{"formula": "Nb₂Ni₂Zn₃", "sg": "C2/m", "xc": "r²SCAN", "density ρ [g/cm3]": 8.460, "⟨dNN⟩ [Å]": 2.442, "unit-cell parameter a [Å]": 8.684, "lattice parameter b [Å]": 3.928, "c-axis lattice parameter [Å]": 6.184, "∠(a, c) of the conventional cell [°]": 111.7}
{"formula": "Fe₇AlN₂", "sg": "P4/mmm", "xc": "GGA-PBEsol", "density ρ [g/cm3]": 7.362, "⟨dNN⟩ [Å]": 1.995, "unit-cell parameter a [Å]": 3.687, "c-axis lattice parameter [Å]": 7.399, "average nearest-neighbor distance at the 12-coordinate Al site [Å]": 2.592}